When the removal of one surface atom as CF4(g) on initially bare 4H-SiC(11-20), after adsorbing 14.9 F per nm² (1.07 nm² cell) is calculated with rev-vdW-DF2//r2SCAN+rVV10 (remark: not checked against measurements; a rebuilt layer, which a real surface needn't reach; an upper bound), the removal energy at the easiest site found, with any ligands taken from the surface is 6.27 eV.
We ran rev-vdW-DF2//r2SCAN+rVV10 on the removal of one surface atom as LaCl3(g) on initially bare hexagonal La2O3(0001), after replacing 3.3 O per nm² by 2 Cl each (1.20 nm² cell) (remark: not checked against measurements; a rebuilt layer, which a real surface needn't reach; an upper bound) and found that its removal energy at the easiest site found, with any ligands taken from the surface is 6.33 eV.
When the removal of one surface atom as H2O(g) on initially bare monoclinic WO3(001), after adsorbing 3.7 HCl per nm² (1.08 nm² cell) is calculated with r2SCAN+rVV10 (remark: not checked against measurements; an upper bound), the removal energy at the easiest site found, with any ligands taken from the surface is 2.38 eV.
When the removal of one surface atom as Ru(g) on F-covered Ru(10-10) at a coverage of 1.1 F atoms/nm², starting from the clean surface (0.92 nm² cell) is calculated with r2SCAN+rVV10 (remark: not checked against measurements; an upper bound; its electronic state is in doubt; r2SCAN+rVV10's magnetism here may be an artefact), the removal energy at the easiest site found, with any ligands taken from the surface is 7.91 eV.
We ran rev-vdW-DF2//r2SCAN+rVV10 on the removal of one surface atom as NbF3(g) on initially bare Nb(110), after adsorbing 19.6 F per nm² (0.92 nm² cell) (remark: not checked against measurements; a rebuilt layer, which a real surface needn't reach; an upper bound) and found that its removal energy at the easiest site found, with any ligands taken from the surface is 4.05 eV.
We ran r2SCAN+rVV10 on the removal of one surface atom as AuF(g) on initially bare Au(111), after adsorbing 27.5 F per nm² (0.87 nm² cell) (remark: not checked against measurements; a rebuilt layer, which a real surface needn't reach; an upper bound) and found that its removal energy at the easiest site found, with any ligands taken from the surface is 3.62 eV.
When the removal of one surface atom as CuCl(g) on initially bare Cu2O(111), after adsorbing 9.7 HCl per nm² (1.24 nm² cell) is calculated with r2SCAN+rVV10 (remark: not checked against measurements; a rebuilt layer, which a real surface needn't reach; an upper bound), the removal energy at the easiest site found, with any ligands taken from the surface is 2.72 eV.
When the removal of one surface atom as SrCl2(g) on HCl-covered tetragonal SrTiO<sub>3</sub>(001), SrO-terminated, at 7.4 HCl per nm², starting from the bare surface (1.21 nm² cell) is calculated with HSE06//r2SCAN+rVV10 (remark: not checked against measurements; a rebuilt layer, which a real surface needn't reach; an upper bound), the removal energy at the easiest site found, with any ligands taken from the surface is 3.11 eV.